Calculated properties

trigonal Hg2ZnSTe2 in P3m1, (11-20) slab, 4.4 Å thick film; HSE; electron affinity (EA) 3.48 eV
cubic TaNbMoMn in F-43m, neutral Mn on the Mo site (MnMo), supercell of 32 atoms; LDA; average DOS within approximately ±0.4 eV of the Fermi level 0.690 states/eV per atom
L12 Ni3Sn in Pm-3m, Pb dopant on a Sn site (PbSn), substitution level 1/8; r²SCAN; substitution energy E_sub 1.25 eV
tetragonal LaY2Sc2 in P4/mbm; GGA-PBEsol; K0 41 GPa
Mg2SiO4 in Fd-3m, Mo substituting for Mg, 1 in 16; GGA-PBEsol; theoretical width of the largest electronic gap close to EF 3.077 eV; theoretical highest occupied to lowest unoccupied eigenvalue gap 1.120 eV; vs measured: undoped Mg2SiO4 (forsterite, Pnma): band gap = 8.7 eV (300 K, normal-incidence specular reflectance)
tetragonal Fe2PtPd in P4/mmm, (110) slab, 7.6 Å thick film; HSE (remark: doubtful: the run may have ended in a false, metastable or unconverged electronic or spin state); electron work function 4.61 eV
Sc4Ni8Pt8ZnAu3 in Fmm2; GGA-PBEsol; atomic volume 14.6 Å3/atom
CaNi2Ga2 in P4/nmm, (100) surface, 6.2 Å film; HSE; theoretical band gap 0.00 eV